Calculated properties

diamond(100)-(2×1), with one H on each dimer atom, after replacing 11.9 H per nm² by Cl, reaction H(surface) + HCl(g) → Cl(surface) + H2(g), simulation cell with a 1.01 nm² cross-section parallel to the surface by r2SCAN+rVV10 (remark: this method missed its lab check on metals) -> mean reaction energy between zero coverage and this coverage 1.50 eV, mean reaction energy between 7.9 nm⁻² and this coverage 3.04 eV
initially bare InP(110), after adsorbing 5.4 I per nm², reaction 1/2 I2(g) → I(surface), 1.47 nm² cell by HSE06//r2SCAN+rVV10 (remark: r2SCAN+rVV10 missed its lab check on metals; a rebuilt layer, which a real surface needn't reach) -> mean reaction energy between zero coverage and this coverage -1.11 eV, mean reaction energy between 4.1 nm⁻² and this coverage -0.87 eV
initially bare tetragonal SrTiO3(001), TiO2-ended, after replacing 7.4 O per nm² by S, reaction O(surface) + 1/2 S2(g) → S(surface) + 1/2 O2(g), simulation cell with a 1.21 nm² cross-section parallel to the surface by RPBE//r2SCAN+rVV10 (remark: not checked against measurements; a rebuilt layer, which a real surface needn't reach) -> mean reaction energy between zero coverage and this coverage 1.65 eV
initially clean GaAs(110) after adsorption of 8.9 O atoms per nm², reaction H2O(g) → O(surface) + H2(g), simulation cell with a 1.35 nm² cross-section parallel to the surface by HSE06//r2SCAN+rVV10 (remark: r2SCAN+rVV10 missed its lab check on metals; a rebuilt layer, which a real surface needn't reach) -> mean reaction energy between zero coverage and this coverage 0.23 eV
initially bare rutile TiO2(110), after replacing 5.2 O per nm² by S, reaction O(surface) + 1/2 S2(g) → S(surface) + 1/2 O2(g), simulation cell with a 1.15 nm² cross-section parallel to the surface by r2SCAN+rVV10 (remark: not checked against measurements; sensitive to the slab's thickness) -> mean reaction energy between zero coverage and this coverage 2.32 eV
α-quartz SiO2(10-10) with 7.6 vicinal silanols per nm², after replacing 0.8 OH per nm² by Cl, reaction OH(surface) + HCl(g) → Cl(surface) + H2O(g), simulation cell with a 1.31 nm² cross-section parallel to the surface by r2SCAN+rVV10 (remark: not checked against measurements) -> mean reaction energy between zero coverage and this coverage 0.52 eV
initially bare Ta(110), after adsorbing 4.3 Cl per nm², reaction 1/2 Cl2(g) → Cl(surface), 0.92 nm² cell by rev-vdW-DF2//r2SCAN+rVV10 (remark: r2SCAN+rVV10 missed its lab check) -> mean reaction energy between zero coverage and this coverage -3.35 eV, mean reaction energy between 3.3 nm⁻² and this coverage -3.16 eV
W(110) precovered with 0.5 ML O in threefold hollow sites (2×1), with 3.5 F/nm² then adsorbed, reaction HF(g) → F(surface) + 1/2 H2(g), simulation cell with a 1.13 nm² cross-section parallel to the surface by rev-vdW-DF2//r2SCAN+rVV10 (remark: r2SCAN+rVV10 missed its lab check) -> mean reaction energy between zero coverage and this coverage -1.05 eV